DFT results

Be on Si's site next to S on C's site in 4H-SiC (P63mc) (4H polytype, charge 0, on the C site with 4 Si at 1.89 Å and the Si site with 4 C at 1.89 to 1.90 Å, atom: Be with 3 C at 1.83 to 1.84 Å and 1 S at 2.12 Å, part of the defect) was studied in r2SCAN ΔSCF (remark: such values missed their lab check, which had only other elements; functionals differ on Be's initial-state shifts), where its initial-state component of the Be 1s XPS chemical shift, referenced to beryllium substituting for silicon in the -2 charge state equals 1.04 eV and its Be 1s XPS shift due to final-state effects (referenced to beryllium substituting for silicon in the -2 charge state) equals 0.13 eV.